clean m-HfO2(001), Si atom (bonded to N and 3 C; Si-N 1.75 Å, Si-C 1.86 to 1.88 Å) of intact adsorbed SiMe3(NHSiMe3), coverage 0.95 × 10¹⁴ cm⁻²
functional: r²SCAN on r²SCAN+rVV10 geometries
remark: the surface is metastable, as it has a lower form; at best metastable, as a reacted form is lower; a bond of the surface opens
Q_Bader of Si (ground state): 2.87 e
Bader charge of Si with the core hole (hole charge included): 2.15 e
increase in the adsorbate's Bader electron population with the core hole (an overestimate of the charge transfer): 0.11

Ir(Me-amd)(CO)2 + CH3 → Ir(CH3NC(CH3)NCH2)(CO)2 + CH4 in the gas phase, Me-amd: N,N'-dimethylacetamidinate
functional: PW6B95-D3(BJ)//ωB97X-D3(BJ)
remark: the same calculation in ωB97M-V missed its lab check on transition metals' reaction enthalpies
molar reaction enthalpy Δ_rH at T = 298 K: -79.2 kJ mol⁻¹

amorphous InGaZnO4 with a low mass density of 5.24 g cm⁻³, O atom (bonded to 2 In, 1 Ga and 1 Zn; to 1 In, 1 Ga and 1 Zn without the defect; 3.53 Å from the defect) at an O vacancy with one H 2.5 Å away (charge -1; as H on metal; the missing O was bonded to 1 In and 2 Zn; the metals nearest to the vacant site are Zn at 1.2 Å, In at 1.9 Å, Zn at 2.8 Å, Ga at 3.1 Å and Ga at 3.4 Å)
functional: HSE06 on r²SCAN geometries
remark: such values missed their lab check; a learned potential made the glass; metals trap two of the electrons, and in HSE06 such forms are almost never as stable as charge +1; the sign means little, as η is near 1
¹⁷O quadrupolar coupling constant C_Q: 2.45 MHz

individual Au atom on the (100) surface of W
functional: transition-state theory on RPBE with r²SCAN+rVV10's prefactor
remark: the same calculation in r2SCAN+rVV10 missed its lab check on barriers
rate constant k_hop(25 °C) per path, easiest direction: 7.6e+07 s⁻¹
rate constant k_hop(100 °C) per path, easiest direction: 5.4e+08 s⁻¹
rate constant k_hop(250 °C) per path, easiest direction: 5e+09 s⁻¹
rate constant k_hop(400 °C) per path, easiest direction: 1.7e+10 s⁻¹

dissociation of adsorbed Zn(C2H5)Cl into adsorbed Zn(C2H5) and Cl on Ni(111)
functional: harmonic transition-state theory on r²SCAN+rVV10//rev-vdW-DF2
remark: the same calculation in rev-vdW-DF2 missed its lab check on barriers; no saddle, as the path falls straight to the products; a reactant or product has no intact minimum
lg(k_rev/s⁻¹) at 300 °C, site-normalised, unit coverages: 8.0

reaction N2H4* → 2 NH2* on Rh(111) precovered with 1.9 (MeCp) per nm², periodic surface cell of 1.57 square nanometres
functional: optB88-vdW//rev-vdW-DF2
remark: the same calculation in rev-vdW-DF2 missed its lab check on clean surfaces' barriers; the clean surface's cell may differ in width
change in apparent activation energy relative to the clean surface, both measured from the gas phase: 0.38 eV

monoclinic zirconium dioxide, N interstitial, net spin moment: 1 μB for charge -2, 0 μB for charge -3
functional: DD-r²SCAN + one-dimensional multiphonon theory with HSE06 coupling
remark: one charge is never the lowest (negative U); the carrier changes its orbital on the way; the host also self-traps holes; from an extrapolated curve; other routes probably dominate; such values missed their lab check badly, and real capture can be far faster
direct multiphonon hole capture cross-section at 300 K, charge state -3: 4.1e-19 cm²

amorphous In-Ga-Zn oxide (In:Ga:Zn = 1:3:2), O atom (bonded to 1 In, 1 Ga and 1 Zn; 3.55 Å from the defect) at an O vacancy holding one H (charge -1; as H on metal; the missing O was bonded to 2 Ga and 2 Zn; nearest metals Ga at 1.8 Å, Zn at 2.2 Å, Ga at 2.4 Å, Zn at 3.3 Å and Ga at 3.6 Å)
functional: LAK on r²SCAN geometries
remark: such values missed their lab check; a learned potential made the glass; metals trap two of the electrons, and in HSE06 such forms are almost never as stable as charge +1
¹⁷O quadrupolar coupling constant C_Q: 6.11 MHz